First-principles data

CoMn3 [P-1]
functional: DFT (r2SCAN)
formation energy per atom: -0.1 eV/atom

Ba2BrGdO3 [P4/nmm]
functional: DFT (r2SCAN)
formation energy per atom: -3.1 eV/atom